When 1T-GeS2 is calculated with r2SCAN+rVV10, the ρ is 3.82 g/cm3 and the cohesion energy is 3.69 eV/atom. Experimentally, GeS2 (orthorhombic, Fdd2) has a density of 3.01 g/cm³ (298 K). Experimentally, GeS2 (phase not stated) has a cohesive energy of 3.63 eV per atom (heats of formation). We ran r2SCAN+rVV10 on NbTi5Sb2 (No. 115) and found that its compression modulus is 132 GPa. When MoAlF6 (No. 148) is calculated with r2SCAN+U+rVV10 (remark: the magnetic order is undecided), the maximum on-site magnetic moment is 1.77 μ_B, the Js is 0.37 T and the energy by which FM order is favored over the best competing order is 0.0 meV per magnetic atom. When Ti2PbGeO6 (No. 146) is calculated with r²SCAN, the ρ is 5.30 g/cm3, the energy above the lowest-energy combination of other phases is 39 meV per atom and the cohesion energy is 5.82 eV/atom.